r²SCAN gives an O atom (bonded to 1 In, 1 Ga and 1 Zn at 1.86 to 2.10 Å) in am-InGaZnO4 (quenched structure 1, no defects) (remark: such values missed their lab check; a learned potential made the glass) a ¹⁷O NMR quadrupolar coupling parameter C_Q of 4.30 MHz and a quadrupolar asymmetry parameter ηQ of 0.49.

r2SCAN-D4//ωB97X-D3(BJ) predicts that the product complex of the gas-phase ligand exchange Nb((CH3)3CN)(N(CH3)2)3 + Al(CH3)3 → Nb((CH3)3CN)(N(CH3)2)2(CH3) + Al(N(CH3)2)(CH3)2 (singlet) (remark: not checked against measurements) has a relative enthalpy at 298 K (vs. separated reactants) of -148.0 kJ/mol.

PBEsol at r2SCAN's lattice predicts that a Zr atom occupying a Si lattice site neighboring a C atom occupying an O lattice site in quartz (SiO2) [P3221, trigonal] (charge +2, C1 symmetry, local vibrational mode: the only one, mainly a stretch of O-C) (remark: its lab check passed, but had no case like this) has a harmonic frequency ω of 1534 cm⁻¹.

scalar-relativistic r2SCAN gives a neutral C atom interacting with a neutral Na atom in vacuum (lowest electronic state found, interaction energy divided by the bare nuclear Coulomb repulsion) (remark: not checked against measurements) a screening function at an interatomic distance of 0.7 Å of 0.0485, a screening function at an interatomic distance of 0.8 Å of 0.0348, a screening function at an interatomic distance of 0.9 Å of 0.0257, a screening function at an interatomic distance of 1 Å of 0.0195, a screening function at an interatomic distance of 1.1 Å of 0.0151 and a screening function at an interatomic distance of 1.2 Å of 0.0117.

harmonic transition-state theory on optB88-vdW//rev-vdW-DF2 predicts that the HI(a) → H(a) + I(a) dissociation step on the Al-terminated (001) facet of θ-CuAl2 (remark: the same calculation in rev-vdW-DF2 missed its lab check on barriers) has a log10 of the forward rate constant in s⁻¹ at 200 °C of 12.3, a log10 of the forward rate constant in s⁻¹ at 300 °C of 12.3, a log10 of the forward rate constant in s⁻¹ at 400 °C of 12.3, a log10 of the reverse rate constant in s⁻¹ at 300 °C, per site at unit coverages of -0.5 and a log10 of the reactive sticking probability at 300 °C of -0.1.

r²SCAN gives an In atom (bonded to 6 O; 2.65 Å from the defect) at interstitial H (charge -1; as H on metal; nearest metals Zn at 1.7 Å, Zn at 1.8 Å, In at 2.6 Å, In at 2.9 Å and Ga at 3.0 Å) in non-crystalline In–Ga–Zn oxide with [In]:[Ga]:[Zn] = 5:1:6 (remark: such values missed their lab check, which had only other elements; a learned potential made the glass; usually not the lowest form at this charge) a C_Q(¹¹⁵In) of 269 MHz and a quadrupolar asymmetry parameter ηQ of 0.67.

r²SCAN predicts that the MnP-type NiSi(010) / 7 O atoms per nm² / MnP-type NiSi(010) junction (listed from the bottom up, close-packed rows parallel) (remark: an idealized interface) has a Bader net charge per nm² of interface, O of -12.0 e/nm².

optB88-vdW//rev-vdW-DF2 gives the reaction Ru(hfac)* → Ru* + hfac* on Ru(0001) (hfac: hexafluoroacetylacetonate) (remark: this method puts whole depositions too far uphill) a reaction energy E_rxn, non-interacting separate adsorbates of -0.12 eV.

one-shot HSE06 on r2SCAN+rVV10 orbitals and geometries predicts that the 16-cation-layer free-standing (11-20) slab of hexagonal wurtzite AlN (P63mc) (pristine surface) (remark: this method missed its lab check; the k-mesh can miss a band edge) has an IE from the bulk valence band edge (two-face mean) of 6.79 eV.

PBEsol on r2SCAN+rVV10 geometries gives a theta-Al2O3 (100) slab model (space group C2/m, 6 cation layers, no substrate) (indices based on a 11.8 × 2.9 × 5.6 Å unit cell, 2×1 supercell, coverage of 2 HF per 33 Å² on each side) (remark: not checked against measurements) a surface energy (mean of both faces, relative to the crystal and free HF at 0 K) of -0.36 J/m2, an E_rel (refs. bulk R-3c α phase and free HF, 0 K) of 33.8 meV per cation, an energy of the crystal that it was cut from relative to the bulk α (corundum, R-3c) phase of 94.7 meV per cation and an integral adsorption energy per HF, starting from the uncovered film (negative for exothermic uptake) of -1.108 eV.

RPBE on r2SCAN+rVV10 geometries gives free-standing defect-free H-phase MoS2 monolayer with one Rh adatom, at 6% biaxial tensile strain (remark: not checked against measurements) a penetration barrier through the sheet from the most stable site of 1.22 eV.

r²SCAN predicts that off-center F on Si's site in Mo3Si [Pm-3n] has a defect relaxation volume (216-site supercell) of 1.3 Å^3, a separation between the defect atom and its nearest Mo neighbour of 2.16 Å, an off-centre displacement of the F defect atom from its site of 0.85 Å and a Q_Bader(F), defect atom of -0.78 e.

harmonic transition-state theory on r2SCAN+rVV10//rev-vdW-DF2 gives the decomposition of the BF adsorbate to B and F adatoms on rhodium (111) (remark: the same calculation in rev-vdW-DF2 missed its lab check on barriers; the slab's lower magnetic state isn't used) a log10 of the forward rate constant in s⁻¹ at 200 °C of -14.0, a log10 of the forward rate constant in s⁻¹ at 300 °C of -9.3, a log10 of the forward rate constant in s⁻¹ at 400 °C of -6.0 and a log10 of the reverse rate constant in s⁻¹ at 300 °C, per site at unit coverages of 6.7.

PBEsol ΔSCF on r2SCAN+rVV10 geometries gives a surface O atom (bonded to 3 Zn, and to Hf of the adsorbate; 0.1 Å below the adsorbate-free surface's top heavy atom) beside the adsorbed product of the step HfCl3* → HfCl2* + Cl* (earlier: HfCl4 dissociates at its bond to Cl) on unfunctionalized (10-10) face of ZnO in the wurtzite structure (surface concentration Γ = 0.75 nm⁻²) (remark: its lab check passed, but had no case like this; the product may have lower forms) an O 1s BE (vs. E_vac of the adsorbate-free surface, one-point calibration to experiment) of 535.31 eV and a binding energy offset of the oxygen 1s photoemission peak from the substrate's own peak of -0.31 eV.

r2SCAN on HSE06 geometries gives N on C's site next to a vacancy of Si in 4H-SiC [P63mc] (4H polytype, charge -1, spin 1, on the hexagonal site of C and the quasi-cubic site of Si, about Cs symmetry) a net unpaired spin on all carbon atoms combined of 1.91 electrons, a net unpaired spin on all nitrogen atoms combined of 0.00 electrons and a net unpaired spin on all silicon atoms combined of 0.09 electrons.

transition-state theory on ωB97M-V//r2SCAN+rVV10 gives HfCl4 adsorbed on a full inhibitor layer of ethanol (bound by EtOH + OH* → C2H5O* + H2O; 4.5 per nm²) on hydroxylated m-ZrO2(-111) with 4.5 × 10¹⁴ bridging OH/cm² (lateral cell area 1.33 nm², under 10 Pa of gas) (remark: not checked against measurements; with estimated vibrations) a log10(θ) at adsorption-desorption equilibrium for the intact molecule, 250 °C, reactions ignored of -8.4.

ωB97M-V/SMD//B3LYP-D4 gives the H2SO4-aided B-O hydrolysis step in the aqueous etching of borosilicate glass (cluster model B(OH)2-OSi(OH)3) (1 M pre-complexed etchant, +3 explicit H2O, associative route) (remark: this method missed its lab check) a maximum Gibbs energy rise from the reactants or any minimum to a later transition state at 25 °C of 57.8 kJ/mol and a common logarithm of the transition-state theory (TST) rate per bond per second with 1 molar pre-associated etchant at 25 °C of 2.7.

rev-vdW-DF2//r2SCAN+rVV10 predicts that the reaction AlCl2* → AlCl* + Cl* (decomposition of an adsorbed fragment; the group's Cl moves to a surface Si atom that is two bonds from its site, and its Al atom bonds to a surface Si atom that is three or more bonds from its site) at the two atoms of one dimer (Si-AlCl2 and Si-Cl) on otherwise clean Si(001)-2×1 (2.36 nm² cell) (remark: not checked against measurements; the initial surface has a lower form; the surface rearranged as it relaxed) has a reaction energy, E(products) − E(reactants) of 0.04 eV and a reaction energy to the product at the most stable site found of -0.64 eV.

rev-vdW-DF2 predicts that Mo(c-C(CH2CH2)CHCHCHCH)* → Mo* + c-C(CH2CH2)CHCHCHCH* on Mo(110) (remark: this method puts whole depositions too far uphill) has a reaction energy E_rxn, non-interacting separate adsorbates of -0.13 eV.

scalar-relativistic r2SCAN predicts that a neutral Sr atom interacting with a neutral I atom in vacuum (stationary Sr atom bombarded by I at the stated lab energy, classical treatment, repulsive wall only, lowest state found) (remark: not checked against measurements) has a Sn(E = 245 eV) of 704 eV Å², a Sn(E = 735 eV) of 1260 eV Å², a Sn(E = 2448 eV) of 2240 eV Å² and a Sn(E = 7345 eV) of 3540 eV Å².

scalar-relativistic PBE0 predicts that an isolated pair of neutral Ge and Cs atoms (lowest electronic state found, spin-unrestricted) (remark: unlike r2SCAN's) has a difference between the numbers of majority- and minority-spin electrons at 0.5 Å of 3.

PBE0-D3(BJ)//ωB97X-D3(BJ) predicts that gaseous InMe2(NMe2) (name: (dimethylamido)dimethylindium) (remark: not checked against measurements) has a vertical IP of 7.32 eV, an adiabatic ionisation potential (AIP) of 6.80 eV, an electron affinity (adiabatic) of 0.32 eV and a vertical detachment energy (VDE) of the anion of 1.04 eV.

CCSD(T)//ωB97X-D3(BJ) gives the gas-phase dissociative ionization e⁻ + BH2(NEt2) → BH2⁺ + NEt2 + 2 e⁻ (remark: not checked against measurements) a thermochemical onset at 0 K of 13.84 eV.

r²SCAN predicts that polar orthorhombic (Pca21) HfO2 with Sc on 18.8% of the cation sites and compensating vacancies on 4.69% of the O sites (stress-free, one quasi-random Hf26Sc6O61 cell, single domain, axis 1 the long one and 3 along the polarization as counted from fluorite) (remark: not checked against measurements; the polar phase is strongly distorted; a more distorted form of the stress-free polar phase is lower) has a piezoelectric coefficient d31 of 0.6 pm/V, a piezoelectric coefficient d32 of -3.2 pm/V, a piezoelectric coefficient d15 of 0.7 pm/V and a piezoelectric coefficient d24 of 12.1 pm/V.